Computed values

ZrGeO4 in I41/a, temperature: 300 by Boltzmann equation in PET-MAD, on a structure that the potential relaxed and DFT didn't → relative coherence contribution to the lattice thermal conductivity at 300 K (BTE, machine-learned potential) 3.00 %, fraction of the scattering of heat-carrying phonons arising from four-phonon (4ph) processes at 300 K in a Boltzmann transport calculation with a machine learning interatomic potential (MLIP) 2.0 %, Λ at κ_cum/κ_L = 0.5 (MLP-based phonon BTE, 300 K) 30.0 nm, MLIP lattice thermal conductivity in the a direction at 300 K from the phonon BTE 14.97 W/m-K, κ_lat along the b axis at 300 K from the phonon Boltzmann equation with a machine-learned potential 14.97 W/m-K, lattice thermal conductivity κ_L in the c direction at 300 K from the phonon BTE with a machine learning interatomic potential 8.71 W/m-K
Ag3 Cd3 Ga11 Te20 in R3, No. 146, temperature: 300 by Boltzmann equation in PET-MAD, on a structure that the potential relaxed and DFT didn't → relative coherence contribution to the lattice thermal conductivity at 300 K (BTE, machine-learned potential) 13.87 %, fraction of the scattering of heat-carrying phonons arising from four-phonon (4ph) processes at 300 K in a Boltzmann transport calculation with a machine learning interatomic potential (MLIP) 12.1 %, Λ at κ_cum/κ_L = 0.5 (MLP-based phonon BTE, 300 K) 117.6 nm, MLIP lattice thermal conductivity in the a direction at 300 K from the phonon BTE 0.69 W/m-K, κ_lat along the b axis at 300 K from the phonon Boltzmann equation with a machine-learned potential 0.69 W/m-K, lattice thermal conductivity κ_L in the c direction at 300 K from the phonon BTE with a machine learning interatomic potential 0.84 W/m-K